Simulation summary

Q: What does r²SCAN+D3(BJ) give for ordered Hf₁.₅Ti₀.₅O in C2/m (remark: doubtful: it includes the strain energy of another functional's geometry)?
A: The formation energy is -1.9 eV/atom.

Task: estimate the RPA@r²SCAN result for Ca₂ReRh₃ in R3̄m (remark: doubtful: it includes the strain energy of another functional's geometry).
Answer: formation energy -0.2 eV/atom

Task: estimate the SevenNet-0 (machine-learned potential) result for Y2ScIrGa3Sn2 in Amm2 (remark: doubtful: it relaxed to a cell whose proportions differ from the given one's by over 8%).
Answer: formation energy -0.7 eV/atom

Task: estimate the BEEF-vdW result for Sc₂Cu₉Ga in P4/mmm.
Answer: formation energy -0.1 eV/atom